Computed values

rev-vdW-DF2 gives the reaction Rh(MeCp)(chd)* → Rh(MeCp)* + chd* on Rh(111) precovered with 1.3 (MeCp) per nm² (1.57 nm² cell, chd: 1,3-cyclohexadiene) (remark: this method missed its lab check on clean surfaces' barriers; the barrier may be too high, as the path starts above the reactants' lowest state; the saddle is mainly another motion than the bond's breaking) an E_a from the adsorbed reactant of 1.35 eV and a transition-state level on the energy profile, with the gas-phase reactant as zero of 0.35 eV.